Computed values

## Al8 Ca3 Sc1 [R3m, rhombohedral]
DFT-r2SCAN results
unscreened free-carrier plasma energy ħω_p: 4.83 eV
lowest bare plasma energy over all polarisations: 4.62 eV
lowest plasmon energy ħω_pl: 13.73 eV
solar absorptance at zero transmittance: 36 %
VLT (10 nm film): 18 %
spectral width of the hyperbolic regime: 0.00 eV